DFT results

| Crystal | Symmetry | Functional | Result |
|---|---|---|---|
| IrAt3 | C2/m | r2SCAN with spin–orbit coupling | r²SCAN bandgap including SOC 0.40 eV |
| monoclinic Ta2NbMo2 intermetallic | C2/m, No. 12 | r2SCAN | average QTAIM atomic volume of Ta 16.7 Å³; average QTAIM atomic volume of Nb 15.5 Å³; average QTAIM atomic volume of Mo 18.0 Å³ |
| Y5Nb2O12 | C2/m | HSE06 | calculated smallest direct gap 1.73 eV |
| Li3Mg2UO6 | C2/m | r2SCAN+U | hole eff. mass (2° from c) 25 mₑ |